DFT results

[r²SCAN+rVV10] isolated slab with 6 metal-atom layers built from bulk P21/c HfO2 in the (001) orientation, H2O coverage of 2 per 26 Å² on each side (remark: not checked against measurements; sensitive to the arrangement of H): absolute difference in E_vac between the top and bottom surfaces = 0.01 eV, shift in bulk-based ionization potential from the bare-slab value (averaged over both surfaces) = -1.50 eV
[r²SCAN+rVV10//rev-vdW-DF2] the reaction MoH2Cp2* → MoH2(Cp)* + (Cp)* on Mo(110) precovered with 11.4 O per nm², 1.75 nm² cell (remark: the same calculation in rev-vdW-DF2 missed its lab check on clean surfaces' barriers; the layer has a lower arrangement that the search missed; the barrier may be far too high, as the path may not begin at the reactant's lowest pose; the clean surface was searched harder than the layer; it binds differently on the clean surface): change in transition-state energy from the clean surface, with both energies relative to the gas = 4.38 eV
[scalar-relativistic LDA] an isolated pair of neutral B and Si atoms, lowest electronic state found, relative to the separate atoms (remark: not checked against measurements): interatomic potential at 0.7 Å = 76.12 eV, interatomic potential at 0.8 Å = 49.31 eV, interatomic potential at 0.9 Å = 32.75 eV, interatomic potential at 1 Å = 21.44 eV, interatomic potential at 1.1 Å = 13.32 eV, interatomic potential at 1.2 Å = 7.544 eV
[LAK on r²SCAN geometries] amorphous ternary oxide containing indium and gallium in a mole ratio of 1 to 1, In atom (bonded to 5 O; to 6 O without the defect; 2.44 Å from the defect) at an O vacancy (charge +2; the missing O was bonded to 3 In; nearest metals In at 1.9 Å, In at 2.3 Å, In at 2.4 Å, In at 3.1 Å and Ga at 3.2 Å) (remark: such values missed their lab check, which had only other elements; a learned potential made the glass): ¹¹⁵In quadrupole coupling C_Q (eQV_zz/h) = -180 MHz
[DFT (r2SCAN)] Ru atom inserted into amorphous Si3N4, charge: +1, configurational average over supercells (remark: not checked against measurements; a learned potential made the glass; the guest binds to a flaw of the glass in some cells; a lower path may be missing): migration energy barrier to a distance of 10 Å, referenced to the lowest site = 3.78 eV
[r²SCAN+rVV10] isolated TiO2(001) slab of 6 cation layers cleaved from bulk anatase (I41/amd), 2 by 2 cell, each surface having taken up 6 HF for every 57 Å² (remark: not checked against measurements; these methods wrongly put other TiO2 phases below rutile): energy above the bulk rutile polymorph (P42/mnm) plus free HF at 0 K = -359.2 meV per cation, E_bulk(parent crystal) − E_bulk(rutile, P42/mnm) = -4.3 meV per cation
[HSE06 ΔSCF on r²SCAN+rVV10 geometries] (101) surface of α-cristobalite SiO2 with a single-silanol density of 4.9 nm⁻², surface O atom (bonded to H, and to Ge of the adsorbate; accepting an H bond from O, donating an H bond to O; 1.4 Å above the adsorbate-free surface's top heavy atom) beside reacted GeF4 (split into F3GeHO (with OH from the slab, with no bond to the surface) and F (on Si)), θ = 0.61 nm⁻² (remark: its lab check passed, but had no case like this; other products may be lower): BE(O 1s) relative to E_vac of the surface prior to adsorption (single-line experimental calibration) = 538.78 eV, O 1s relative binding energy (substrate line set to zero) = 0.83 eV
[optB88-vdW//rev-vdW-DF2] C6* (chain) → 2 CCC* on Si-terminated Mo3Si(110), chain-C6: a chain of bare carbon atoms (remark: the same calculation in rev-vdW-DF2 missed its lab check; a much lower path may exist): barrier height from the adsorbed reactant to the transition state = 2.15 eV
[DFT (LDA)] polar orthorhombic (Pca21) Hf0.5Zr0.5O2 with Y on 6.25% of the cation sites and Ta on 6.25% of the cation sites, (001) film at -2% biaxial strain, one quasi-random Hf14Zr14Y2Ta2O64 cell, single domain, axis 1 the long one and 3 along the polarization as counted from fluorite (remark: not checked against measurements): elastic constant C44 = 91 GPa, elastic constant C55 = 103 GPa, elastic constant C66 = 151 GPa
[transition-state theory on optB88-vdW//r²SCAN+rVV10] bare W(110), H2 adsorbed on a full inhibitor layer of aniline (bound by aniline → C6H6N* + ½ H2; 2.0 per nm²), 1.48 nm² cell, gas at 10 Pa (remark: r2SCAN+rVV10 missed its lab check on layers' densities and losses; includes a rearrangement of the surface; the adsorbed molecule has a nearly broken bond): base-10 logarithm of the equilibrium fractional coverage of the intact adsorbate at 250 °C, without reactions = -8.8
[transition-state theory on ωB97M-V//r²SCAN+rVV10] a-Si3N4 with an areal density of 4.3 per nm² for NH2 and 4.3 per nm² for NH, SiH3(NSi2H6) adsorbed, supercell area 1.16 nm², p_gas = 10 Pa (remark: not checked against measurements; one patch of a glass that a learned potential made; the slab has a lower form): base-10 logarithm of the equilibrium fractional coverage of the intact adsorbate at 250 °C, without reactions = -6.6
[DFT (r2SCAN)] low-density non-crystalline InGaZnO4 (mass density 5.24 g/cm³), Ga atom (bonded to 4 O; 2.61 Å from the defect) at interstitial H (charge -1; as a hydroxyl; nearest metals Ga at 2.4 Å, Zn at 2.5 Å, Ga at 2.6 Å, Zn at 2.6 Å and Zn at 3.0 Å) (remark: not checked against measurements; a learned potential made the glass; metals trap two of the electrons, and in HSE06 such forms are almost never as stable as charge +1; includes a lasting rearrangement of the glass; without the cell's charged background, about 0.2 eV higher per unit of positive charge; with the core hole its sign may differ): initial-state chemical shift of the Ga 1s binding energy from its mean in the defect-free film = 0.42 eV, initial-state contribution to the Ga 1s binding energy shift, referenced to the same atom with no defect present = 0.36 eV
[r²SCAN+rVV10] parallel bilayer of GaSe-type AlTe on InSe in AbbA BccB stacking, bottom-up stacking notation, uppercase anions, strained into a commensurate 1×1 cell (remark: not checked against measurements): vdW gap d_vdW (atomic plane to atomic plane) = 3.351 Å, Δφ (electrostatic potential in vacuum, above minus below) = 98.3 mV, rigid-layer shear (C) mode frequency = 12.8 cm⁻¹, layer-breathing phonon frequency with the layers treated as rigid = 23.3 cm⁻¹, net electron gain of the top layer from the bottom layer = -2.25 ×10¹² cm⁻²
[LC-ωPBE-D3(BJ)/SMD//B3LYP-D4] the aqueous cleavage of the Hf-O bond of Hf(OH)3-OHf(OH)3 (a cluster model of HfO2) by HF2⁻, 1 further explicit water, etchant at 1 mol/L, a path on which the metal first binds the new group (remark: this method missed its lab check; the metal has fewer neighbors than in many solids, so may react far more easily than its film; the metal may hold too few waters; with so few waters the separated reactants lie too high, so the etchant seems too reactive; ωB97M-V's barriers on metals are below measured ones; forms with a further bridge, which can be much lower, were left out): maximum Gibbs energy rise from the reactants or any minimum to a later transition state at 25 °C = 62.2 kJ/mol, per-bond log10 TST rate (rate in s⁻¹) for 1 M etchant at T = 25 °C = 1.9
[PBEsol on HSE06 geometries] wurtzite ZnO (P63mc), oxygen monovacancy (V_O), charge +1, spin 1/2, about C3v symmetry, nucleus: Zn with 4 O at 1.96 to 2.01 Å, 5.26 Å from the atom with the most spin, mean of 3 alike (remark: this charge is never the stable one; the isotropic part lacks core polarization): ⁶⁷Zn isotropic hyperfine interaction A_iso = 3.14 MHz, ⁶⁷Zn anisotropic hyperfine constant b (A∥ = a + 2b) = 0.33 MHz
[r²SCAN+rVV10//rev-vdW-DF2] SiCl3 adsorbed on Si-terminated IrSi(011) (axes b < a < c) (remark: the same calculation in rev-vdW-DF2 missed its lab check; some starts fell apart, so it may be short-lived): energy of formation from HCl(g), SiH4(g) and H2(g) = -4.22 eV